Simulation summary

* copper manganese tin sulfide (Cu₂MnSnS₄) (space group Fmm2): PET-OMat-S (machine-learned potential) mean atomic volume 20.6 Å3/atom
* gallium arsenide (GaAs) (space group P6₃/mmc): PBE+D3(BJ) compression modulus 78 GPa [experiment: GaAs (F-43m): bulk modulus = 76 GPa (polycrystal, 298 K)]